The reaction HF(g) → HF(surface, split or whole) on Si(111) surface, reconstructed (2×2) with adatoms and rest atoms and initially bare, after adsorbing 5.9 HF per square nanometre (lateral cell area of 1.53 nm²) was studied in r2SCAN+rVV10 (remark: this method missed its lab check on metals; a rebuilt layer, which a real surface needn't reach), where its mean energy of reaction for building up this coverage from zero equals -2.80 eV and its coverage-averaged reaction energy, 3.9 nm⁻² → this coverage equals -2.65 eV.

The reaction 1/2 S2(g) → S(surface) on S-covered Ge(100) at 1.6 S atoms/nm², starting from the clean p(2×2) buckled-dimer surface (lateral cell area of 1.28 nm²) was studied in rev-vdW-DF2//r2SCAN+rVV10 (remark: r2SCAN+rVV10 missed its lab check on metals; a rebuilt layer, which a real surface needn't reach), where its mean energy of reaction for building up this coverage from zero equals -1.74 eV and its coverage-averaged reaction energy, 0.8 nm⁻² → this coverage equals -2.07 eV.

Within rev-vdW-DF2//r2SCAN+rVV10, the reaction HBr(g) → Br(surface) + 1/2 H2(g) on initially bare GaAs(110), after adsorbing 1.5 Br per nm² (1.35 nm² cell) (remark: r2SCAN+rVV10 missed its lab check on metals) is found to have a mean energy of reaction for building up this coverage from zero of -0.89 eV.

The reaction H(surface) + 1/2 I2(g) → I(surface) + 1/2 H2(g) on 4H-SiC(000-1), with one H on each top C atom, after replacing 12.2 H per nm² by I (0.98 nm² cell) was studied in r2SCAN+rVV10 (remark: this method missed its lab check on metals; a rebuilt layer, which a real surface needn't reach; on the hexagonally stacked one of this polytype's two terraces), where its mean energy of reaction for building up this coverage from zero equals 1.69 eV.

Within RPBE//r2SCAN+rVV10, the reaction O(surface) + F2(g) → 2 F(surface) + 1/2 O2(g) on rearranged form of bare monoclinic ZrO2(001), after replacing 2.8 O per nm² by 2 F each (1.07 nm² cell) (remark: not checked against measurements) is found to have a mean energy of reaction for building up this coverage from zero of -5.13 eV.

Within r2SCAN+rVV10, the reaction H2S(g) → S(surface) + H2(g) on initially bare Rh(100), after adsorbing 10.5 S per nm² (1.15 nm² cell) (remark: this method missed its lab check; a rebuilt layer, which a real surface needn't reach; its electronic state is in doubt; r2SCAN+rVV10's magnetism here may be an artefact) is found to have a mean energy of reaction for building up this coverage from zero of -2.04 eV.